Simulation summary

EuAgGa₃ (I4mm) was studied in SCAN+rVV10 (remark: not the ground state), where its density of states within about 0.2 eV of the Fermi energy equals 0.957 states/eV per atom, its spin polarisation in the vicinity of the Fermi level equals 66.69 % and its maximum local spin moment equals 6.568 μ_B.